DFT results

formula & symmetry & case & theory & remark & result & observed \\
\hline
Ga$_3$AlBN$_5$ & R3m & - & DFT (PBEsol) & - & hole effective mass m$_h$* harmonically averaged over directions 0.565 m_0 & - \\
In3GaSe3S & R3m & - & DFT (LDA) & - & hole effective mass m$_h$* harmonically averaged over directions 0.132 m_0 & - \\
K$_3$AsP$_2$ & C2/c & +0.8% uniaxial strain along [100] & optPBE-vdW & doubtful & hole effective mass m$_h$* harmonically averaged over directions 2.720 m_0 & - \\
anatase (TiO$_2$) & - & +1.12% shear strain between [001] and [100] & DFT (r2SCAN) & - & hole effective mass m$_h$* harmonically averaged over directions 1.472 m_0; strain energy per atom 0.233 meV atom⁻¹; shear stress 0.583 GPa & unstrained TiO2 (anatase, I41/amd): hole mass 0.8 m_e \\
CdBAsO$_5$ & P3$_1$21 & - & DFT (r2SCAN) & doubtful & hole effective mass m$_h$* harmonically averaged over directions 1.514 m_0 & - \\
C$_8$H$_{32}$N$_4$O$_{16}$P$_4$ & I$\bar{4}$ & at 2 GPa & r2SCAN+D3(BJ) & doubtful & hole effective mass m$_h$* harmonically averaged over directions 6.872 m_0 & - \\
CuGaSe2 & Ibam & - & mTASK & - & hole effective mass m$_h$* harmonically averaged over directions 0.609 m_0 & CuGaSe2 (I-42d): hole mass 1.2 m_e \\
SiH$_8$ & I$\bar{4}$m2 & at 1 GPa & rev-vdW-DF2 & - & hole effective mass m$_h$* harmonically averaged over directions 2.297 m_0 & - \\